Calculated properties

At the GGA-PBEsol level, tetragonal Cu<sub>2</sub>PtNiAl<sub>2</sub> (space group P4mm) (remark: doubtful: the cell is unstable against strain in DFT) shows an elastic stiffness c11 of 130.0 GPa, an elastic stiffness c12 of 193.8 GPa, an elastic stiffness c13 of 152.5 GPa, an elastic stiffness c33 of 240.8 GPa and an elastic stiffness c44 of 109.2 GPa.
According to GGA-PBEsol, orthorhombic Pb<sub>4</sub>SeS<sub>2</sub>Te (space group Cmmm) has a formation energy per atom of -0.46 eV per atom.
At the GGA-PBEsol level, tetragonal Cs<sub>2</sub>KRbSe<sub>2</sub> (space group P-4m2) shows an elastic stiffness c13 of 9.60 GPa, an elastic stiffness c33 of 25.12 GPa, an elastic stiffness c44 of 4.23 GPa, a Voigt-Reuss-Hill Poisson ratio ν<sub>VRH</sub> of 0.336, a v<sub>L</sub> (polycrystal) of 2.524 km/s and a polycrystalline transverse sound velocity of 1.254 km/s.
According to HSE06+BSE, normal spinel magnesium aluminate (-3% (110) biaxial strain, out-of-plane dimension fixed) has a refractive index at 589 nm including excitonic effects of 1.757. Experimentally, unstrained MgAl2O4 (spinel, Fd-3m) has a refractive index of 1.718 (at 589 nm).
According to r²SCAN, rhombohedral In<sub>5</sub>N<sub>4</sub>P (space group R3m) (-2.25% strain along the [0001] axis, no transverse cell relaxation) has a lowest optical phonon frequency at Γ (imaginary shown as negative) of 36.48 cm^-1.
According to r²SCAN, Sc3RhZn2 (space group P4/mmm) has a bulk modulus B<sub>0</sub> of 98 GPa.
According to GGA-PBEsol, cubic Sc<sub>4</sub>O (space group Pm-3m) has a direction-averaged ω<sub>p</sub> of 3.812 eV and a direction-averaged ρλ of 8.286 10⁻¹⁶ Ω m².
At the GGA-PBEsol level, hexagonal KF<sub>2</sub>H (space group P6<sub>3</sub>/mmc) shows a formation energy per atom of -2.33 eV per atom. Measurements on KF2H (I4/mcm) find a formation enthalpy of -219.98 kcal/mol, or -2.3848 eV/atom (298 K).
At the HSE level, monoclinic TiTa<sub>5</sub> (space group C2/m) shows a near-Fermi-level density of states (DOS, window half-width ≈ 0.2 eV) of 1.119 states/eV per atom.
At the r²SCAN level, orthorhombic PdGa (space group Pnma) (remark: doubtful: it relaxed to a cell whose proportions differ from the given one's by over 8%) shows a lowest optical phonon frequency at Γ (imaginary shown as negative) of 78.15 cm^-1.
At the HISS level, Rb2GaF5 (space group P4/mmm) (on the lattice of K2GaF5) shows a calculated E<sub>g</sub> of 9.40 eV.
At the GGA-PBEsol level, tetragonal BaCo<sub>2</sub>Si<sub>2</sub> (space group I4/mmm) shows a lowest optical phonon frequency at Γ (imaginary shown as negative) of 119.5 cm^-1.